## Cu2Al2TeSeS2 (P1)
LDA results
remark: doubtful: it includes the strain energy of another functional's geometry
ΔH_mix relative to CuAlSeS (P-4) and CuAlTeS (P-4): 3.757 meV atom⁻¹